First-principles data

compound & case & method & shortest Pd-Pd distance in the cluster [Å] & min. distance to a surface tellurium atom [Å] & Q$_{Bader}$ of the cluster [e] & net spin magnetization of the cluster by Hirshfeld partitioning [μB] & binding energy of the cluster to the surface, relative to the free cluster in the same frozen geometry (positive if bound) [eV] \\
\hline
Pd_3 cluster supported on a MoTe$_{2}$ monolayer & energetically best mounded or standing shape & r2SCAN+rVV10 & 2.55 & 2.50 & -0.25 & 1.9 & 2.62 \\